Calculated properties

Task: estimate the r²SCAN+rVV10 and r²SCAN result for Ba4Si2Te5Se3 (P1, no. 1) (remark: signs depend on the cell's orientation).
Answer: e11 component of the piezoelectric stress tensor -0.03 C/m², e12 component of the piezoelectric stress tensor 0.01 C/m², e13 component of the piezoelectric stress tensor 0.05 C/m², e14 component of the piezoelectric stress tensor -0.01 C/m², e15 component of the piezoelectric stress tensor -0.01 C/m² and e16 component of the piezoelectric stress tensor 0.04 C/m²

Task: estimate the r²SCAN result for Ag2Nb4O11 (Cc).
Answer: rms vibrational amplitude of silver along a single axis at T = 298 K 0.147 Å, rms vibrational amplitude of niobium along a single axis at T = 298 K 0.077 Å and rms vibrational amplitude of oxygen along a single axis at T = 298 K 0.093 Å